{"compound": "Σ61 (11 1 0)[001] symmetric tilt grain boundary in bcc W", "method": "r²SCAN", "nearest-neighbor W-W distance (shortest) [Å]": 2.59}